Simulation summary

Si-terminated IrSi(011) slab (axes b < a < c) carrying adsorbed Ir(CH2CHCH2)3 by rev-vdW-DF2 → d_min(Ir–Si), adsorbate Ir to surface Si 2.47 Å, d_min(C–Si), adsorbate C to surface Si 1.91 Å, longest Ir-C bond length in the adsorbate 2.30 Å, d_max(C-C) within the adsorbate 1.51 Å